Computed values

Formula	Symmetry	Method	Energy gap E$_{g}$ of the r²SCAN calculation used as input to G₀W₀ [eV]
Li2TiF6	P42/mnm	derived from DFT (r2SCAN)	5.11
LuTe$_{2}$	C2/m	derived from DFT (r2SCAN)	1.10
CsHgF$_{2}$	P4/nmm	derived from DFT (r2SCAN)	1.20
Hg$_{2}$CdF$_{6}$	Cmce	derived from DFT (r2SCAN)	2.04